HSE06 gives Sr2Au3Ga6 [P31m, #157] a density of electronic states g(E) within roughly 0.4 eV on either side of the Fermi level of 0.352 states/eV per atom.
HSE06 predicts that the point defect Nb_Sc (12-fold site) in Sc3Zn9Al2 [C2/m, #12] (1 in 6) has a density of electronic states g(E) within roughly 0.4 eV on either side of the Fermi level of 0.360 states/eV per atom.
HSE06 predicts that Fe substituting for Ru (next to 8 Al) in TiTa2Ru5Al2 [P4/mmm] (4% Fe) has a density of electronic states g(E) within roughly 0.4 eV on either side of the Fermi level of 0.185 states/eV per atom.
AM05 gives the point defect Ca_Sc in K2ScRuO6 [Fm-3m, #225] (1 in 4) a density of electronic states g(E) within roughly 0.4 eV on either side of the Fermi level of 0.387 states/eV per atom.
HSE06 predicts that a neutral Sr vacancy (site 2 of 2) in Sr3Fe2SnO9 [P-3] (45-atom cell) has a density of electronic states g(E) within roughly 0.4 eV on either side of the Fermi level of 0.114 states/eV per atom, a spin polarisation in the vicinity of the Fermi level of 71.01 %, a total magnetization of the cell of 22 μ_B and a highest spin magnetic moment among all atomic sites of 3.815 μ_B.
HSE06 gives Nb substituting for Zr (site 1 of 4) in Zr5Te6 [P-3m1] (1 in 15) a density of electronic states g(E) within roughly 0.4 eV on either side of the Fermi level of 0.444 states/eV per atom.
r²SCAN predicts that Hf2Zr2C3 [P-1, #2] has a density of electronic states g(E) within roughly 0.4 eV on either side of the Fermi level of 0.316 states/eV per atom.
r²SCAN+SOC gives the point defect Sb_Si in SrNiSi2 [R-3m, #166] (1 in 16) a density of electronic states g(E) within roughly 0.4 eV on either side of the Fermi level of 0.309 states/eV per atom.
PBEsol gives the point defect P_N in Fe7InN2 [Fm-3m, #225] (1 in 8) a density of electronic states g(E) within roughly 0.4 eV on either side of the Fermi level of 1.075 states/eV per atom, a spin polarisation in the vicinity of the Fermi level of -38.05 %, a total magnetization of the cell of 55.38 μ_B and a highest spin magnetic moment among all atomic sites of 2.918 μ_B.
r²SCAN gives Y8Ge3SbTe4 [R-3m, #166] a density of electronic states g(E) within roughly 0.4 eV on either side of the Fermi level of 0.203 states/eV per atom.
LDA (VWN) predicts that TiIr2Ga [P4/mmm] has a density of electronic states g(E) within roughly 0.4 eV on either side of the Fermi level of 0.569 states/eV per atom.
HSEsol predicts that Hf3Zr3FeSe2 [P31m, #157] has a density of electronic states g(E) within roughly 0.4 eV on either side of the Fermi level of 0.448 states/eV per atom.
r²SCAN+SOC predicts that the neutral point defect Se_i in NaTi5Se8 [C2/m, #12] (28-atom cell) has a density of electronic states g(E) within roughly 0.4 eV on either side of the Fermi level of 0.627 states/eV per atom.
r²SCAN gives the neutral point defect Ge_Sc (8-fold site) in Sc3Ge4 [Cmcm, #63] (42-atom cell) a density of electronic states g(E) within roughly 0.4 eV on either side of the Fermi level of 0.357 states/eV per atom.
HSE06 gives the point defect Zn_In in Pd3InSn2 [C2/m, #12] (1 in 6) a density of electronic states g(E) within roughly 0.4 eV on either side of the Fermi level of 0.365 states/eV per atom.
rev-vdW-DF2 predicts that the point defect Al_Ga in Sr5Ga2Bi [Fmmm, #69] (1 in 8) has a density of electronic states g(E) within roughly 0.4 eV on either side of the Fermi level of 0.842 states/eV per atom.
HSE06 gives Zr3CoPtNiAl3 [P3, #143] a density of electronic states g(E) within roughly 0.4 eV on either side of the Fermi level of 0.300 states/eV per atom.
r²SCAN+rVV10 gives the neutral point defect Va_Nb in Nb2NiSi2 [Immm, #71] (35-atom cell) a density of electronic states g(E) within roughly 0.4 eV on either side of the Fermi level of 0.394 states/eV per atom.
HSE06+D3(BJ) gives the neutral point defect Va_S (site 1 of 4) in ZrTaSn2S8 [P2/m, #10] (24-atom cell) a density of electronic states g(E) within roughly 0.4 eV on either side of the Fermi level of 0.189 states/eV per atom.
HSE06 gives Ge substituting for Sn (site 1 of 2) in InSn3Te4 [P4/mmm] (1 in 12) a density of electronic states g(E) within roughly 0.4 eV on either side of the Fermi level of 0.205 states/eV per atom.
r²SCAN-L predicts that Zr6Ru5Pd [C2/m, #12] has a density of electronic states g(E) within roughly 0.4 eV on either side of the Fermi level of 0.582 states/eV per atom.
PBEsol gives a neutral Sr vacancy in SrYAl4 [F-43m] (24-atom cell) a density of electronic states g(E) within roughly 0.4 eV on either side of the Fermi level of 0.532 states/eV per atom.
r²SCAN gives Cd substituting for In in RhPdIn2 [P4/mmm] (1 in 16) a density of electronic states g(E) within roughly 0.4 eV on either side of the Fermi level of 0.394 states/eV per atom.
HSEsol gives SrZn5 [P6/mmm] a density of electronic states g(E) within roughly 0.4 eV on either side of the Fermi level of 0.330 states/eV per atom.
r²SCAN+rVV10 gives the point defect Fe_Co in MoRuCoAl9 [R3, #146] (1 in 4) a density of electronic states g(E) within roughly 0.4 eV on either side of the Fermi level of 0.260 states/eV per atom, a spin polarisation in the vicinity of the Fermi level of -25.98 %, a total magnetization of the cell of 6.636 μ_B and a highest spin magnetic moment among all atomic sites of 2.551 μ_B.
LAK predicts that a neutral Sn-on-Au antisite (next to 1 Au, 1 In and 6 Sn) in Au4In3Sn2Sb [P3m1] (30-atom cell) has a density of electronic states g(E) within roughly 0.4 eV on either side of the Fermi level of 0.352 states/eV per atom.
r²SCAN gives Zr substituting for U in UNi2In [Fm-3m] (1 in 8) a density of electronic states g(E) within roughly 0.4 eV on either side of the Fermi level of 1.363 states/eV per atom.
PBEsol predicts that Al substituting for Cr (12-fold site) in Cr [Pm-3n] (1 in 32) has a density of electronic states g(E) within roughly 0.4 eV on either side of the Fermi level of 0.888 states/eV per atom.
PBEsol predicts that the point defect Sn_Ga in Ca2Mg3Ga [R-3m, #166] (1 in 4) has a density of electronic states g(E) within roughly 0.4 eV on either side of the Fermi level of 0.617 states/eV per atom.
HISS predicts that the neutral point defect Pd_Al (12-fold site) in CaPd4Al6 [P-6m2, #187] (33-atom cell) has a density of electronic states g(E) within roughly 0.4 eV on either side of the Fermi level of 0.304 states/eV per atom.
SCAN+rVV10 gives Cu2C3S3 [P-1, #2] (remark: doubtful: the average over energy may be far from the value at the Fermi level itself, and can even change the other way) a density of electronic states g(E) within roughly 0.4 eV on either side of the Fermi level of 0.191 states/eV per atom.
PBEsol predicts that Ti2NbCu12 [I4/m, #87] has a density of electronic states g(E) within roughly 0.4 eV on either side of the Fermi level of 0.576 states/eV per atom and a formation energy referenced to the I4/m phases of NbCu4 and TiCu4 of 5.073 meV per atom.